First-principles data

Ca2Au2PSb in #156, at 1 GPa by r²SCAN → calculated band gap 0.00 eV
CoAl2 in #63 by HSE06 → bulk modulus 154 GPa
Al3Tl2P3S3 in #6 by HSE06 → volume 23.8 Å³/atom
Zr2IrCo3 in #166 by r2SCAN+rVV10 → volume 14.1 Å³/atom
Sr3CaGa2 in #123 by HSE06 → lowest optical phonon at the zone centre (negative if imaginary) 50.38 cm⁻¹
In3GaAs3Sb in Cm by r²SCAN → mean distance from As to its 4 nearest neighbours 2.625 Å
LiTaPtHg in #216 by HSE12s → lowest optical phonon at the zone centre (negative if imaginary) 127.8 cm⁻¹
RaSrSe2 in R-3m by PBEsol → lowest optical phonon at the zone centre (negative if imaginary) 71.72 cm⁻¹, mean electronic relative permittivity 5.434, long-wavelength refractive index (mean over directions) 2.331, birefringence (extraordinary less ordinary index) 0.018
Cs2TiBr5I in I4mm, +1% biaxial strain in the (110) plane by PBEsol (remark: doubtful) → mean electronic relative permittivity 4.387, long-wavelength refractive index (mean over directions) 2.095
Ta2Nb4Mo3W3 in #8 by HSE06 → calculated band gap 0.00 eV
wurtzite GaAs in P63mc, +1.5% biaxial strain in the (11-20) plane by PET-OMAD-S+D3(BJ) (machine-learned potential) → lowest optical phonon at the zone centre (negative if imaginary) 52.49 cm⁻¹
AgAl7 in #65, on the lattice of CuAl7 by r²SCAN → density of states within about 0.2 eV of the Fermi level 0.306 states/eV per atom
PdAl in #198, +1% biaxial strain in the (001) plane by optB88-vdW → volume 15.0 Å³/atom
Hf3Te2 in I4/mmm by rev-vdW-DF2 (remark: without LO-TO splitting) → top optical phonon 160 cm-1
Mo2BGe in P63/mmc by LDA (remark: doubtful: it includes the strain energy of another functional's geometry) → energy of formation -0.27 eV/atom
Mg2AlSi in #38 by PBEsol → lowest optical phonon at the zone centre (negative if imaginary) 142.2 cm⁻¹
Cs2NaInI4 in #10, +1% biaxial strain in the (001) plane by r²SCAN (remark: without LO-TO splitting) → top optical phonon 103 cm-1
PbHg2MgTe4 in #82 by PBEsol → volume 37.0 Å³/atom
AgYTe2 in #160 by PBEsol → lowest optical phonon at the zone centre (negative if imaginary) 20.92 cm⁻¹
Cs4Mg2SnSi in Amm2 by PBEsol → mean electron mass 0.20 m_e
TaNb3 in #10, on the lattice of TaMo3 by MS-PBEl (remark: doubtful) → mean Fermi velocity 4.658 10⁵ m/s
delafossite YCuO2 in R-3m by HSE06 → calculated band gap 4.09 eV; vs observed: YCuO2 (phase not stated): optical gap 3.5 eV
ZnInAl3 in Cm by PET-MAD-S 1.6 (machine-learned potential) → volume 19.1 Å³/atom
CdZn3Se2Te2 in #160 by r2SCAN+D3(BJ) → volume 26.6 Å³/atom
ZrTiZn4 in #216 by BLYP → calculated band gap 0.00 eV
BaSrIr2Ge6 in Amm2 by LDA → density of states within about 0.2 eV of the Fermi level 0.364 states/eV per atom
SrNiZnGa in #160, on the lattice of SrAgZnGa by BEEF-vdW (remark: without LO-TO splitting) → top optical phonon 139 cm-1
Zn2SeS in #115 by r²SCAN → volume 21.1 Å³/atom
Zr4RhIn in P4/mmm by LDA → energy of formation -0.42 eV/atom
MoSeTe in #160 by HSE06 → calculated band gap 1.08 eV
NbPt3S8 in #164 by LDA (remark: doubtful: it relaxed to a cell whose proportions differ from the given one's by over 8%) → elastic constant C33 42.61 GPa, elastic constant C44 33.98 GPa, Poisson's ratio (Hill average) 0.278
In2NP in P3m1 by PET-MAD-S 1.6 (machine-learned potential) → energy of formation -0.09 eV/atom